## TaN (tantalum mononitride) (P6̄2m), vacancy-mediated silver diffusion, replacing tantalum, with a tantalum-site vacancy as its partner
PBEsol on r2SCAN geometries results
remark: not checked against measurements; activation energies built on it missed their lab check
migration barrier (along [001]): 4.43 eV
upper bound on the migration barrier (in all three dimensions): 5.90 eV
top of the highest hop in which the guest moves (above the lowest guest-vacancy pair): 4.19 eV

## Ta2N (P-31m), Zn migration by the vacancy mechanism, on Ta's site, paired with a vacancy of Ta
optB86b-vdW on r2SCAN geometries results
remark: not checked against measurements; activation energies built on it missed their lab check
migration barrier (within the (001) plane): 3.53 eV
upper bound on the migration barrier (in all three dimensions): 3.71 eV
top of the highest hop in which the guest moves (above the lowest guest-vacancy pair): 0.43 eV

## CoSi₂ (cobalt disilicide) (Fm3̄m), vacancy-mediated rhodium diffusion, replacing cobalt, with a cobalt-site vacancy as its partner
optB86b-vdW on r2SCAN geometries results
remark: not checked against measurements; an upper bound; activation energies built on it missed their lab check
migration barrier (in all three dimensions): 2.28 eV
top of the highest hop in which the guest moves (above the lowest guest-vacancy pair): 1.53 eV

## TiSi (Pnma), Mo migration by the vacancy mechanism, on Ti's site, paired with a vacancy of Ti, axes b < c < a
DFT-r2SCAN results
remark: not checked against measurements; activation energies built on it missed their lab check
migration barrier (along [010]): 3.89 eV
upper bound on the migration barrier (in all three dimensions): 4.12 eV
top of the highest hop in which the guest moves (above the lowest guest-vacancy pair): 3.89 eV

## Ta₄N₃ (I4/mmm), iridium diffusing interstitially, vacancy-ordered rock-salt structure
PBEsol on r2SCAN geometries results
remark: not checked against measurements
migration barrier (within the (001) plane): 3.46 eV
upper bound on the migration barrier (in all three dimensions): 5.18 eV
solution energy at the highest saddle (against bulk Ir): 8.72 eV

## zinc blende Si₀.₅Ge₀.₅ (F4̄3m), tungsten diffusing interstitially, an ordered alloy, path: the lowest for long-range travel, charge 0
DFT-r2SCAN results
remark: a change of spin could lower the barrier; a doubtful electronic state; not checked against measurements
migration barrier: 2.27 eV
migration volume (positive if pressure raises the barrier): 16.0 Å³
slope of the migration barrier with tensile biaxial strain in the (001) plane (minimum over orientations): -124 meV/%
slope of the migration barrier with tensile biaxial strain in the (001) plane (maximum over orientations): -84 meV/%
slope of the migration barrier with tensile strain under uniaxial stress along [110] (minimum over orientations): -81 meV/%
slope of the migration barrier with tensile strain under uniaxial stress along [110] (maximum over orientations): 0 meV/%

## ZrB₂ (zirconium diboride) (P6/mmm), manganese diffusing interstitially
PBEsol on r2SCAN geometries results
remark: not checked against measurements
migration barrier (within the (001) plane): 0.95 eV
migration barrier (in all three dimensions): 1.38 eV
energy of the true interstitial above the lowest form, where it takes a host atom's site: 0.41 eV
migration barrier as a true interstitial, never resting on a host atom's site: 0.54 eV

## WC (tungsten carbide) (P6̄m2), vacancy-mediated tin diffusion, replacing tungsten, with a tungsten-site vacancy as its partner
DFT-r2SCAN results
remark: not checked against measurements; activation energies built on it missed their lab check
migration barrier (within the (001) plane): 4.03 eV
upper bound on the migration barrier (in all three dimensions): 4.17 eV
top of the highest hop in which the guest moves (above the lowest guest-vacancy pair): 1.31 eV

## Ti₂CN (I4₁/amd), vacancy-mediated tantalum diffusion, atomically ordered alloy, impurity substituting for titanium and paired with a vacant titanium site
optB86b-vdW on r2SCAN geometries results
remark: not checked against measurements; activation energies built on it missed their lab check
migration barrier (along [100]): 4.86 eV
upper bound on the migration barrier (in all three dimensions): 5.58 eV
top of the highest hop in which the guest moves (above the lowest guest-vacancy pair): 4.86 eV

## Ta₂C (tantalum hemicarbide) (P3̄m1), vacancy-mediated tin diffusion, replacing tantalum, with a tantalum-site vacancy as its partner
PBEsol on r2SCAN geometries results
remark: not checked against measurements; activation energies built on it missed their lab check
migration barrier (within the (001) plane): 4.29 eV
upper bound on the migration barrier (in all three dimensions): 6.27 eV
top of the highest hop in which the guest moves (above the lowest guest-vacancy pair): 4.29 eV

## diffusion of the pair of substitutional S and a vacancy on Al sites along the Σ5 (310)[001] symmetric tilt grain boundary in θ-CuAl2
RPBE results
remark: not checked against measurements
migration barrier (along [001]): 1.26 eV

## TiB₂ (titanium diboride) (P6/mmm), iridium diffusing interstitially
RPBE on r2SCAN geometries results
remark: not checked against measurements
migration barrier (within the (001) plane): 1.69 eV
upper bound on the migration barrier (in all three dimensions): 2.82 eV
energy of the true interstitial above the lowest form, where it takes a host atom's site: 1.25 eV
migration barrier as a true interstitial, never resting on a host atom's site: 0.43 eV

## MoSi2 (I4/mmm), Cr migration by the interstitial mechanism
DFT-r2SCAN results
remark: not checked against measurements
migration barrier (within the (001) plane): 1.04 eV
migration barrier (in all three dimensions): 1.65 eV

## diffusion of the interstitial H along the coincidence interface of Al-terminated θ-CuAl2(001) with N-terminated WC-type TaN(0001), 3:15 lattice match, 15° rotation, strains of 0.1% and -3.7% in TaN
DFT-r2SCAN results
remark: this method missed its lab check; an idealized interface
migration barrier (along [010]): 0.89 eV
migration barrier (along [-100]): 0.89 eV
migration barrier in the easiest direction minus the bulk's: 0.79 eV
migration barrier in the easiest direction minus the bulk's, plus the segregation energy: 0.25 eV

## Ni₂Si (dinickel silicide) (Pnma), vacancy-mediated cadmium diffusion, replacing nickel, paired with a nickel vacancy, b the shortest and c the longest axis
PBEsol on r2SCAN geometries results
remark: not checked against measurements; activation energies built on it missed their lab check
migration barrier (along [100]): 1.47 eV
upper bound on the migration barrier (within the (001) plane): 1.50 eV
upper bound on the migration barrier (in all three dimensions): 1.75 eV
top of the highest hop in which the guest moves (above the lowest guest-vacancy pair): 1.07 eV

## TiSi₂ (titanium disilicide) (Cmcm), vacancy-mediated indium diffusion, substituting for Si, with an Si vacancy partner, cell setting a < c < b
DFT-r2SCAN results
remark: not checked against measurements; activation energies built on it missed their lab check
migration barrier (along [100]): 0.81 eV
upper bound on the migration barrier (within the (010) plane): 0.84 eV
upper bound on the migration barrier (in all three dimensions): 2.27 eV
top of the highest hop in which the guest moves (above the lowest guest-vacancy pair): 0.30 eV

## ZrSi₂ (zirconium disilicide) (Cmcm), vacancy-mediated niobium diffusion, replacing Zr, paired with a vacancy on the Zr sublattice, axis lengths c < a < b
RPBE on r2SCAN geometries results
remark: not checked against measurements; activation energies built on it missed their lab check
migration barrier (within the (010) plane): 5.04 eV
upper bound on the migration barrier (in all three dimensions): 5.40 eV
top of the highest hop in which the guest moves (above the lowest guest-vacancy pair): 5.04 eV

## Ni (nickel) (Fm3̄m), vacancy-assisted diffusion of substitutional titanium on nickel sites, path: the lowest for long-range travel
DFT-PBEsol results
migration barrier: 1.20 eV

## HfB₂ (hafnium diboride) (P6/mmm), tungsten diffusing interstitially
HSE06 on r2SCAN geometries results
remark: not checked against measurements; a lower path may be missing; a hybrid on so coarse a k-mesh is unreliable in a metal
migration barrier (within the (001) plane): 2.56 eV

## anatase titania, gold diffusing interstitially, path: the lowest for long-range travel, charge +1
DFT-HSE06 results
remark: not checked against measurements
migration barrier: 1.09 eV
migration volume (positive if pressure raises the barrier): 3.2 Å³
slope of the migration barrier with tensile biaxial strain in the (001) plane: -76 meV/%
slope of the migration barrier with tensile strain under uniaxial stress along [100] (minimum over orientations): -176 meV/%
slope of the migration barrier with tensile strain under uniaxial stress along [100] (maximum over orientations): 116 meV/%

## RuAl (ruthenium aluminide) (Pm3̄m), vacancy-mediated rhodium diffusion, replacing aluminum, with an aluminum-site vacancy as its partner
RPBE on r2SCAN geometries results
remark: not checked against measurements; a lower, disordered structure isn't counted; an upper bound; activation energies built on it missed their lab check
migration barrier (in all three dimensions): 3.40 eV
top of the highest hop in which the guest moves (above the lowest guest-vacancy pair): 1.50 eV

## MoP (molybdenum phosphide) (P6̄m2), vacancy-mediated cadmium diffusion, replacing molybdenum, with a molybdenum-site vacancy as its partner
DFT-r2SCAN results
remark: not checked against measurements; a structure wasn't relaxed in its final electronic state; a saddle isn't fully relaxed; activation energies built on it missed their lab check
migration barrier (within the (001) plane): 3.90 eV
upper bound on the migration barrier (in all three dimensions): 5.54 eV
top of the highest hop in which the guest moves (above the lowest guest-vacancy pair): 0.57 eV

## W₂C (tungsten semicarbide) (P3̄1m), vacancy-mediated palladium diffusion, replacing tungsten, with a tungsten-site vacancy as its partner
PBEsol on r2SCAN geometries results
remark: not checked against measurements; activation energies built on it missed their lab check
migration barrier (along [001]): 3.03 eV
upper bound on the migration barrier (in all three dimensions): 3.41 eV
top of the highest hop in which the guest moves (above the lowest guest-vacancy pair): 1.42 eV

## Ti (titanium) (P6₃/mmc), vacancy-mediated ruthenium diffusion, replacing titanium, with a titanium-site vacancy as its partner
PBEsol on r2SCAN geometries results
remark: not checked against measurements; a lower path may be missing
migration barrier (within the (001) plane): 0.70 eV
top of the highest hop in which the guest moves (above the lowest guest-vacancy pair): 0.70 eV

## V₂AlC (vanadium aluminum carbide) (P6₃/mmc), iron diffusing interstitially
optB86b-vdW on r2SCAN geometries results
remark: not checked against measurements
migration barrier (within the (001) plane): 0.25 eV
upper bound on the migration barrier (in all three dimensions): 4.33 eV
solution energy at the highest saddle (against bulk Fe): 3.02 eV

## diffusion of the interstitial H along the Σ5 (310)[001] symmetric tilt grain boundary in L12 Al3Sc
DFT-r2SCAN results
remark: not checked against measurements
migration barrier (along [001]): 0.31 eV
migration barrier (along [1-30]): 0.80 eV
migration barrier in the easiest direction minus the bulk's: 0.16 eV
migration barrier in the easiest direction minus the bulk's, plus the segregation energy: -0.58 eV

## Ni3Si (Pm-3m), La migration by the vacancy mechanism, on Ni's site, paired with a vacancy of Ni
DFT-r2SCAN results
remark: not checked against measurements; an upper bound; activation energies built on it missed their lab check
migration barrier (in all three dimensions): 2.64 eV
top of the highest hop in which the guest moves (above the lowest guest-vacancy pair): 2.49 eV

## Σ3 (112)[11̄0] symmetric tilt grain-boundary diffusion of the substitutional Cl–vacancy pair, vacancy on Al sites, in CsCl-type NiAl
DFT-PBEsol results
remark: not checked against measurements; the defect's lowest form includes an antisite, and might come apart; a path might leave an antisite behind; a lower path may exist
migration barrier (along [1-10]): 2.26 eV
migration barrier (along [11-1]): 2.45 eV
migration barrier in the easiest direction minus the bulk's: 0.34 eV
migration barrier in the easiest direction minus the bulk's, plus the segregation energy: -0.89 eV

## Ni₂Al₃ (P3̄m1), vacancy-mediated silicon diffusion, replacing aluminum, with an aluminum-site vacancy as its partner
PBEsol on r2SCAN geometries results
remark: not checked against measurements; activation energies built on it missed their lab check
migration barrier (within the (001) plane): 1.03 eV
upper bound on the migration barrier (in all three dimensions): 1.16 eV
top of the highest hop in which the guest moves (above the lowest guest-vacancy pair): 1.03 eV

## TaB₂ (tantalum diboride) (P6/mmm), vacancy-mediated lanthanum diffusion, replacing tantalum, with a tantalum-site vacancy as its partner
optB86b-vdW on r2SCAN geometries results
remark: not checked against measurements; activation energies built on it missed their lab check
migration barrier (within the (001) plane): 5.81 eV
upper bound on the migration barrier (in all three dimensions): 9.01 eV
top of the highest hop in which the guest moves (above the lowest guest-vacancy pair): 3.97 eV

## RhSi (rhodium silicide) (Pnma), vacancy-mediated iridium diffusion, replacing rhodium, paired with a rhodium vacancy, b the shortest and c the longest axis
PBEsol on r2SCAN geometries results
remark: not checked against measurements; activation energies built on it missed their lab check
migration barrier (along [100]): 3.00 eV
upper bound on the migration barrier (within the (001) plane): 3.30 eV
upper bound on the migration barrier (in all three dimensions): 3.76 eV
top of the highest hop in which the guest moves (above the lowest guest-vacancy pair): 3.00 eV

## Ti₂AlN (P6₃/mmc), silver diffusing interstitially
RPBE on r2SCAN geometries results
remark: not checked against measurements
migration barrier (within the (001) plane): 0.14 eV
upper bound on the migration barrier (in all three dimensions): 9.12 eV
solution energy at the highest saddle (against bulk Ag): 2.62 eV